First-principles data

- CsCl-type ScRu, pressurized to 8 GPa: PBE DOS near E_F (about ±0.2 eV) 0.877 states/eV per atom, average Fermi velocity 5.335 10⁵ m/s
- SrZrSe3 (space group P63/mmc): r2SCAN (remark: doubtful) DOS near E_F (about ±0.2 eV) 0.092 states/eV per atom
- Ca4Bi2PN (space group Amm2, #38), cell parameters taken from Sr4Bi2PN: r2SCAN+SOC DOS near E_F (about ±0.2 eV) 0.232 states/eV per atom
- InAu2Sb3 (space group Imm2, #44): PBEsol DOS near E_F (about ±0.2 eV) 0.458 states/eV per atom
- PdCoOTe (space group R3m, #160): PBEsol DOS near E_F (about ±0.2 eV) 0.655 states/eV per atom, average Fermi velocity 3.221 10⁵ m/s, spin polarisation in the vicinity of the Fermi level -22.84 %, highest spin moment of any atom 1.999 μB
- TiSnS4 (space group P-6m2, #187): rev-vdW-DF2 DOS near E_F (about ±0.2 eV) 0.550 states/eV per atom
- Co3PtGeSi3 (space group Pm, #6), cell parameters taken from Co3NiGeSi3: PBEsol DOS near E_F (about ±0.2 eV) 0.316 states/eV per atom
- purple plague (AuAl2) (space group Fm-3m), +1% uniaxial strain along [111], other dimensions held: optB88-vdW DOS near E_F (about ±0.2 eV) 0.312 states/eV per atom, average Fermi velocity 10.99 10⁵ m/s, ΔE vs. the undeformed cell 1.003 meV atom⁻¹, σ (uniaxial, tension positive) 1.603 GPa